Simulation summary

Crystal, Space group, System, Theory, Result
zirconium manganese silicide (ZrMnSi2), "Immm, orthorhombic", -, DFT (r2SCAN), shear modulus μ 111 GPa; tensile modulus 262 GPa
calcium silver antimonide (CaAgSb), "Pnma, orthorhombic", (013) face, DFT (r2SCAN), surface energy σ 0.7 J m-2
In5SnSb3Te, "P1, triclinic", -, HSEsol, computed minimum vertical gap between the valence and conduction bands 0.34 eV; computed band gap with SOC 0.11 eV; calculated density 5.72 g/cm3; decomposition energy (negative if stable) 13 meV per atom
potassium phosphide (K3P), "P6_3/mmc, hexagonal", -, HSE06+D3, computed Eg 1.0 eV